Simulation summary

With DFT-HSE06, we obtain for Hg5S2Se2Te (space group R3m) an enthalpy of formation of -0.26 eV per atom. With DFT-HSE06, we obtain for monoclinic Ca3NbVO8 (space group Cm, No. 8) an enthalpy of formation of -2.93 eV per atom. With DFT-HSE06, we obtain for rhombohedral Al4BNSb4 (space group R3m, No. 160) an enthalpy of formation of 0.07 eV per atom. Calculations on Y3Ag2 (space group Cmmm) with DFT (LDA) (remark: doubtful: it includes the strain energy of another functional's geometry) yield an enthalpy of formation of -0.18 eV per atom. Calculations on orthorhombic CsNaLi4AsP (space group Pmm2, No. 25) with PET-MAD-S 1.6+D3(BJ) (machine-learned potential) yield an enthalpy of formation of -0.64 eV per atom. Calculations on Ca2MgH6 (space group P-3m1) with PET-OMAD-S (machine-learned potential) yield an enthalpy of formation of -0.46 eV per atom. With TM, we obtain for Co2GeS4 (space group I-42m) (remark: doubtful: it includes the strain energy of another functional's geometry) an enthalpy of formation of -0.35 eV per atom. With optB86b-vdW, we obtain for Ba3In2Zn (space group P4/mmm) (remark: doubtful: it includes the strain energy of another functional's geometry) an enthalpy of formation of -0.37 eV per atom.